Calculated properties

Si(001)–Si₃N₄ interface, interstitial H (charge +1; 0.4 Å into the amorphous Si3N4 from the interface; nearest its centre are H at 0.0 Å, N at 1.0 Å and Si at 2.3 Å) in a stack by PBEsol on HSE06 geometries (remark: atoms' shifts narrowly missed their lab check; one small model of the interface; a bond of the stack has broken) → initial-state N 1s binding-energy shift caused by the defect (one atom 3.2 Å from the defect's centre) 0.37 eV, initial-state N 1s binding-energy shift caused by the defect (one atom 3.3 Å from the defect's centre) 0.37 eV, initial-state Si 2p binding-energy shift caused by the defect (one atom 3.3 Å from the defect's centre) 0.41 eV, initial-state N 1s binding-energy shift caused by the defect (one atom 3.4 Å from the defect's centre) 1.89 eV, initial-state Si 2p binding-energy shift caused by the defect (one atom 3.5 Å from the defect's centre) 0.25 eV, initial-state N 1s binding-energy shift caused by the defect (one atom 3.5 Å from the defect's centre) 0.36 eV
Al2SiO5 on GaN(0001), N dangling bond (backed by three Ga) with S in place of the N (charge 0; 0.6 Å into the GaN from the interface at the N face (000-1) of GaN; nearest its centre are S at 0.0 Å, Ga at 2.2 Å and Ga at 2.2 Å) in a stack by PBEsol on HSE06 geometries (remark: atoms' shifts narrowly missed their lab check; one small model of the interface) → initial-state N 1s binding-energy shift caused by the defect (mean over 3 atoms 3.3 Å from the defect's centre, the lower in value of 2 sorts there) -0.03 eV, initial-state N 1s binding-energy shift caused by the defect (one atom 3.3 Å from the defect's centre, the higher in value of 2 sorts there) 0.03 eV, initial-state Al 2p binding-energy shift caused by the defect (one atom 3.4 Å from the defect's centre) 0.05 eV, initial-state N 1s binding-energy shift caused by the defect (mean over 2 atoms 3.5 Å from the defect's centre) 0.11 eV, initial-state Al 2p binding-energy shift caused by the defect (one atom 3.5 Å from the defect's centre) 0.04 eV
Si₃N₄/GaN system (polar GaN orientations), N vacancy (charge +3; 5.1 Å into the amorphous Si3N4 from the interface at the Ga face (0001) of GaN; nearest its centre are N at 2.6 Å, Si at 2.7 Å and N at 2.8 Å) in a stack by PBEsol on HSE06 geometries (remark: atoms' shifts narrowly missed their lab check; one small model of the interface; includes a wider rearrangement of the stack; a lower structure may be missing) → initial-state N 1s binding-energy shift caused by the defect (one atom 2.6 Å from the defect's centre) 1.61 eV, initial-state Si 2p binding-energy shift caused by the defect (one atom 2.7 Å from the defect's centre) 1.33 eV, initial-state N 1s binding-energy shift caused by the defect (one atom 2.8 Å from the defect's centre) 1.14 eV, initial-state N 1s binding-energy shift caused by the defect (one atom 3.0 Å from the defect's centre, the 4th highest in value of 4 sorts there) 0.32 eV, initial-state N 1s binding-energy shift caused by the defect (one atom 3.0 Å from the defect's centre, the 3rd highest in value of 4 sorts there) 0.84 eV, initial-state N 1s binding-energy shift caused by the defect (one atom 3.0 Å from the defect's centre, the 2nd highest in value of 4 sorts there) 0.98 eV
SiO₂/GaN system (polar GaN orientations), N dangling bond (backed by three Ga) (charge 0; spin moment 1 μB; 1.1 Å into the GaN from the interface at the N face (000-1) of GaN; nearest its centre are N at 0.0 Å, Ga at 1.9 Å and Ga at 1.9 Å) in a stack by PBEsol on HSE06 geometries (remark: atoms' shifts narrowly missed their lab check; one small model of the interface) → initial-state N 1s binding-energy shift caused by the defect (one atom 0.0 Å from the defect's centre) 0.47 eV, initial-state Ga 2p binding-energy shift caused by the defect (mean over 2 atoms 1.9 Å from the defect's centre, the lower in value of 2 sorts there) -0.06 eV, initial-state Ga 2p binding-energy shift caused by the defect (one atom 1.9 Å from the defect's centre, the higher in value of 2 sorts there) -0.02 eV, initial-state Ga 2p binding-energy shift caused by the defect (one atom 2.9 Å from the defect's centre) -0.01 eV, initial-state N 1s binding-energy shift caused by the defect (mean over 2 atoms 2.9 Å from the defect's centre) 0.03 eV, initial-state N 1s binding-energy shift caused by the defect (one atom 3.0 Å from the defect's centre) 0.02 eV
TaN(001)/amorphous HfO₂/TaN(001) with an excess of 4.8 O atoms nm⁻², interstitial H (3.2 Å into the electrode from the electrode's outer plane; nearest its centre are H at 0.0 Å, Ta at 1.7 Å and Ta at 1.8 Å) in a stack by PBEsol on r²SCAN geometries (remark: atoms' shifts narrowly missed their lab check; one small model of the interface; the stack has a lower, rebuilt form) → initial-state N 1s binding-energy shift caused by the defect (one atom 2.3 Å from the defect's centre) -0.18 eV, initial-state Ta 4f binding-energy shift caused by the defect (one atom 2.6 Å from the defect's centre) 0.00 eV, initial-state Ta 4f binding-energy shift caused by the defect (one atom 3.0 Å from the defect's centre, the lower in value of 2 sorts there) -0.42 eV, initial-state Ta 4f binding-energy shift caused by the defect (one atom 3.0 Å from the defect's centre, the higher in value of 2 sorts there) -0.09 eV, initial-state Ta 4f binding-energy shift caused by the defect (one atom 3.2 Å from the defect's centre) 0.11 eV, initial-state N 1s binding-energy shift caused by the defect (one atom 3.4 Å from the defect's centre, the lower in value of 2 sorts there) -0.04 eV
a-HfO₂ between two TiN(001) contacts, Ti vacancy (in the electrode's outer plane; nearest its centre are N at 2.2 Å, N at 2.2 Å and N at 2.2 Å) in a stack by PBEsol on r²SCAN geometries (remark: atoms' shifts narrowly missed their lab check; one small model of the interface; the stack has a lower, rebuilt form) → initial-state N 1s binding-energy shift caused by the defect (mean over 2 atoms 2.2 Å from the defect's centre, the lower in value of 2 sorts there) -0.65 eV, initial-state N 1s binding-energy shift caused by the defect (mean over 2 atoms 2.2 Å from the defect's centre, the higher in value of 2 sorts there) -0.55 eV, initial-state N 1s binding-energy shift caused by the defect (one atom 2.3 Å from the defect's centre) -0.56 eV, initial-state O 1s binding-energy shift caused by the defect (one atom 2.3 Å from the defect's centre) -0.81 eV, initial-state Ti 2p binding-energy shift caused by the defect (one atom 2.7 Å from the defect's centre) 0.20 eV, initial-state Ti 2p binding-energy shift caused by the defect (one atom 2.8 Å from the defect's centre) 0.15 eV